First-principles data

At the RPBE//r²SCAN+rVV10 level, the removal of one surface atom as NbO2(g) on O-covered Nb(110) at a coverage of 4.3 O atoms/nm², starting from the clean surface (0.92 nm² cell) (remark: not checked against measurements; an upper bound) shows a removal energy (at the easiest site found, with any ligands taken from the surface) of 7.50 eV.

At the LAK on r²SCAN geometries level, an In atom (bonded to 5 O at 2.05 to 2.20 Å) in non-crystalline In–Ga–Zn oxide with [In]:[Ga]:[Zn] = 2:1:1 (defect-free, quenched sample 8) (remark: such values missed their lab check, which had only other elements; a learned potential made the glass; the sign means little, as η is near 1) shows a quadrupole coupling C_Q of ¹¹⁵In of -281 MHz.

According to HSE06 on r²SCAN geometries, a Zn atom (bonded to 4 O; 3.48 Å from the defect) at an O vacancy holding two H (charge 0; as two H on metals; the missing O was bonded to 1 Ga and 3 Zn; nearest metals Ga at 1.6 Å, Zn at 2.1 Å, Zn at 2.2 Å, Zn at 3.0 Å and Zn at 3.5 Å) in amorphous Ga-Zn-O with Ga:Zn = 1:5 (remark: such values missed their lab check; a learned potential made the glass; includes a lasting rearrangement of the glass) has a quadrupole coupling C_Q of ⁶⁷Zn of -15.3 MHz.

According to r²SCAN+rVV10, the reaction Hf-N + H2 → Hf-H + H-N of one molecule with one Hf-N bond in a-Hf₂Si₂O₅N₂ (at one 2.01 Å bond picked for a low transition state, with the attacked Hf bonded to 3 O and 2 N, and the leaving N to 4 Hf at angles of 96°, 103° and 151° to the bond) (remark: this method missed its lab check on reaction energies; a learned potential made the glass; other bonds change too; the search is unsure in glasses with a metal; the attacked bond doesn't fully break) has a free energy of reaction (each gas at 1 bar, 25 °C) of 0.28 eV, a free energy of reaction (each gas at 1 bar, 400 °C) of 0.78 eV and a free energy of reaction (each gas at 1 bar, 900 °C) of 1.47 eV.

At the r²SCAN-D4/SMD//B3LYP-D4 with 12 explicit outer waters level, the reaction [Sc(H₃SiO₄)(H₂O)₅]²⁺ + H₃SiO₄⁻ ⇌ [Sc(H₃SiO₄)₂(H₂O)₄]⁺ + H₂O in aqueous solution (ligand, in any protonation state: silicate) (remark: the same calculation in ωB97M-V/SMD missed its lab check; the method's mean absolute error on like measurements is 2.9 log units) shows a log10 of the binding constant at 25 °C of 7.1.

At the r²SCAN+rVV10 level, a ferroelectric o-phase (Pca21) ZrO₂ (001) layer between two grounded Mo (110) contacts (8 cation planes thick, bcc Mo strained to fit the film, abrupt single-domain model, polarization counted from cubic fluorite, with 1 O removed for each outermost cation at its top interface, polarized away from the top interface, at the interface that the polarization points toward) (remark: not checked against measurements; the film reconstructed here) shows a distance from the film's outermost cations to the electrode's first plane of 2.54 Å, a buckling of the electrode's first plane of 0.41 Å, a Bader charge of the nearer half of the electrode of 0.51 e/nm², a mean Bader charge of the film's outermost O of -1.26 e and a greatest height of the film's O beyond its outermost cations of 1.25 Å.

According to r²SCAN ΔSCF on r²SCAN+rVV10 geometries, a C atom (bonded to 3 H and C; one of 2 alike) of intact adsorbed iPrOH on clean monoclinic HfO₂(001) surface (coverage 0.95 per nm²) (remark: not checked against measurements; the surface is metastable, as it has a lower form; at best metastable, as a reacted form is lower; a bond of the surface opens) has a core-level C 1s binding-energy shift (relative to C bonded to 3 H and C in gaseous iPrOH, a mean over 2 such atoms) of 0.01 eV, an initial-state part of the C 1s shift (relative to C bonded to 3 H and C in gaseous iPrOH, a mean over 2 such atoms) of 1.14 eV and a final-state (screening) part of the C 1s shift (relative to C bonded to 3 H and C in gaseous iPrOH, a mean over 2 such atoms) of -1.13 eV.

At the r²SCAN-D4/SMD//B3LYP-D4 level, the aqueous oxidation of the Ge-Si bond of Ge(SiH3)3-SiH3 (a cluster model of SiGe) by H2O2 with HF (3 further explicit waters, etchant at 1 mol/L, its parts already together, multistep oxidation) (remark: this method missed its lab check; ωB97M-V's barriers for Ge and SiGe are far above those from measured etch rates) shows a Gibbs energy barrier at 25 °C (largest rise from the reactants or any minimum reached first) of 92.9 kJ/mol and a log10 of the Eyring rate per bond in s⁻¹ (25 °C, 1 mol/L of preassociated etchant) of -3.5.

At the r²SCAN-D4//ωB97X-D3(BJ) level, the pre-reactive complex of the abstraction NiCl₂ + GeH₃ → NiCl + GeH₃Cl in the gas phase (doublet) (remark: not checked against measurements) shows an enthalpy at 298 K relative to the separated reactants of -164.3 kJ/mol.

At the r²SCAN+rVV10 level, the reaction Al-O + H2 → Al-H + H-O of one molecule with one Al-O bond in a-Al₂SiO₅ (at one 1.74 Å bond picked as typical, with the attacked Al bonded to 4 O, and the leaving O to 3 Al at angles of 100° and 129° to the bond) (remark: barely checked against measurements; a learned potential made the glass; other bonds change too; probably about 0.2 eV too low, to judge by coupled cluster on molecules; the search is unsure in glasses with a metal; the attacked bond doesn't fully break; a higher saddle may lie on the way) shows a transition-state energy (relative to the free gas and the empty glass) of 2.55 eV and an activation barrier (from the molecule's lowest state beside the bond) of 1.46 eV.

At the HSE06 level, S-decorated O vacancy near the interface of amorphous HfO₂ on amorphous InGa₃Zn₂O₈ (0.7 Å into the amorphous InGa3Zn2O8 from interface 1) (remark: one site in one model; this method missed its lab check) shows an isotropic S-33 hyperfine coupling of the atom with the most spin (charge state +5) of 51.7 MHz.

According to RPBE//rev-vdW-DF2, Al(C₂H₅)₃* → Al(C₂H₅)₂* + C₂H₅* on Al-terminated Al₃Ta(110) with 7.2 CH₃ nm⁻² preadsorbed (1.4 nm² cell) (remark: the layer has a lower arrangement that the search missed; only an estimate, as no saddle converged; it binds differently on the clean surface; the clean surface's value is doubtful) has an energy of the transition state less that on the clean surface, both relative to the gas of 3.52 eV.

At the RPBE on r²SCAN geometries level, Ir on B's site in ZrB2 [P6/mmm] (rich limits set by the pure elements or spontaneous vacancies, ignoring other compounds) (remark: not checked against measurements; may not be converged with the cell's size) shows a solution energy (Zr-rich, Ir from bulk Ir) of 2.87 eV and a solution energy (B-rich, Ir from bulk Ir) of 4.36 eV.

At the rev-vdW-DF2 level, Ru(acac)3 adsorbed on Si-precovered Ru(0001) (15.7 Si/nm²) (1.59 nm² cell, acac: acetylacetonate) (remark: the search may have missed a lower arrangement of the layer) shows a net Bader charge on the adsorbate of -0.41 e and a work function change on adsorption of -1.13 eV.

At the rev-vdW-DF2 level, the band of the Ge-H stretch of GeH bonded to three Ge (one mode per cell) beside the reacting site before the step SiH4(g) → SiH3* + H* (at two bonded surface atoms (bare Ge and bare Ge)) on otherwise hydrogen-terminated Ge(110) surface (1.4 nm² cell) shows a mean length of the stretching bonds of 1.566 Å.

According to harmonic transition-state theory on RPBE//rev-vdW-DF2, SiH₃Cl* → SiH₂Cl* + H* on Cl-precovered, Si-terminated CoSi₂(111) (9.9 Cl/nm²) (1.12 nm² cell) (remark: the surface itself rearranges; the layer has a lower arrangement that the search missed; the layer rearranges into a higher form than its reference, and a lower one may exist; may include a further rebuilding of the surface; DFT didn't follow the whole path; the reactant is unbound in this method, so this means little) has a log10 of the forward rate constant in s⁻¹ (200 °C) of -11.3, a log10 of the forward rate constant in s⁻¹ (300 °C) of -7.4 and a log10 of the forward rate constant in s⁻¹ (400 °C) of -4.6.